Calculated properties

Compound & System & Method & Result \\
\hline
intermediate in the aqueous cleavage of the As-O bond of As(OH)2-OAs(OH)2 (a cluster model of the native oxide of a III-V compound of As) by water & 3 further explicit waters, in pure water, associative path; at this point: adduct & ωB97M-V/SMD//B3LYP-D4 & bond order (Wiberg) of the As–O linkage to the departing fragment 0.24; intrinsic atomic orbital partial charge on the central arsenic atom 1.34 e; leaving O atom charge (IAO) -0.78 e \\
intermediate in the aqueous cleavage of the As-O bond of As(OH)2-OAs(OH)2 (a cluster model of the native oxide of a III-V compound of As) by F⁻ & 3 further explicit waters, etchant at 1 mol/L, associative path; at this point: adduct & ωB97M-V/SMD//B3LYP-D4 & bond order (Wiberg) of the As–O linkage to the departing fragment 0.65; intrinsic atomic orbital partial charge on the central arsenic atom 1.33 e; leaving O atom charge (IAO) -0.90 e; As-F WBO (newly formed bond) 0.20 \\